According to optB88-vdW//rev-vdW-DF2, the reaction AlH3Br* → AlH3* + Br* on Al-terminated Al3Ti(110) (remark: the same calculation in rev-vdW-DF2 missed its lab check) has an activation barrier from the adsorbed reactant of 0.30 eV.